First-principles data

r2SCANh gives Y2NS (R-3m) a cell volume per atom of 18 Å³/atom.